compound; system; method; remark; result
bcc Mo Σ13 (431)[-111] symmetric tilt grain boundary containing P; 1 solute atom per 1.01 nm²; PBEsol; only its sign in r2SCAN was checked against measurements; Rice-Wang change in the work of separation per solute atom (negative if embrittling) (solute at its most stable site on either fracture surface) -1.13 eV
theta-aluminum(III) oxide; N-on-O substitution (N_O), charge +2, spin 1/2, on the O site with 3 Al at a mean 1.83 Å, about C1 symmetry, nucleus: Al with 3 O at 1.72 to 1.75 Å and 1 N at 1.91 Å, 1.91 Å from the atom with the most spin; r2SCAN on HSE06 geometries; -; "quadrupole coupling eQVzz/h of ²⁷Al 8.76 MHz; net spin on the atom (in its Voronoi cell) 0.001 electrons"
gaseous HNEtMe; name: ethylmethylamine; ωB97X-D3(BJ); -; zero-point energy 3.311 eV
amorphous InGaZnO4 with a low mass density of 5.53 g cm⁻³; "O atom (bonded to 2 In and 1 Ga; 3.11 Å from the defect) at interstitial H (charge -1; as a hydroxyl; nearest metals In at 2.5 Å, In at 2.7 Å, Zn at 2.7 Å, In at 2.7 Å and In at 2.9 Å)"; LAK on r2SCAN geometries; "such values missed their lab check; a learned potential made the glass; metals trap two of the electrons, and in HSE06 such forms are almost never as stable as charge +1; includes a lasting rearrangement of the glass"; quadrupole coupling C_Q of ¹⁷O 4.84 MHz